When Cd₃Hg₂Te₅ (Imm2, #44) is calculated with PBEsol, the calculated band gap is 0.00 eV.
We ran HSE06 on Al₅S₈ (001) (F4̄3m, #216) (thickness t = 4.9 Å) and found that its calculated band gap is 0.00 eV.